Formula, Symmetry, Case, Method, Calculated band gap [eV]
SiC3, P-4m2, -, TPSS, 1.35
zinc-blende HfC, -, -1.5% uniaxial strain along [001], HSE06@PBE, 0.91